First-principles data

[rigid-ion Morse (force field)] karrooite (MgTi2O5) (Cmcm), (001) surface, 15.2 Å film: surface energy = 1.41 J/m2
[PET-OMat-S (machine-learned potential)] GaAlAs2 (Cm), (010)-oriented surface, 4.0 Å thin film: surface energy = 0.51 J/m2
[rev-vdW-DF2] Rb2NiTe2 (Immm), (010)-oriented surface, 8.2 Å thin film (remark: doubtful: it includes the strain energy of another functional's geometry): surface energy = 0.40 J/m2
[DFT (LDA)] WC-type TaC (P-6m2), (11-20) surface, 6.0 Å film (remark: doubtful: it includes the strain energy of another functional's geometry): surface energy = 2.95 J/m2; vs measured: TaC (phase not stated): mean surface energy 1.29 J/m² (1373 K)
[EAM (force field)] NiCu5 (C2/m), (100)-oriented surface, 18.4 Å thin film: surface energy = 1.46 J/m2
[DFT (PBEsol)] MoAlSi (P3212), (0001) surface, 11.0 Å film: surface energy = 2.31 J/m2
[DFT (PBE)] SnGeO4 (I-4m2), (100)-oriented surface, 5.9 Å thin film: surface energy = 0.75 J/m2
[DFT (LDA)] CaBi2 (Cmcm), (001)-oriented surface, 6.8 Å thin film (remark: doubtful: it includes the strain energy of another functional's geometry): surface energy = 0.81 J/m2